compound	system	functional	remark	¹⁷O QCC (C_Q) [MHz]	quadrupolar asymmetry parameter ηQ
amorphous InGaZnO4 of low density (5.24 g/cm³)	O atom (bonded to 1 In, 1 Ga and 1 Zn; 3.23 Å from the defect) at an O vacancy (charge 0; the missing O was bonded to 2 In and 2 Zn; nearest metals In at 1.7 Å, Zn at 1.9 Å, In at 2.1 Å, Zn at 2.1 Å and Ga at 3.4 Å)	DFT-r2SCAN	such values missed their lab check; a learned potential made the glass	4.60	0.63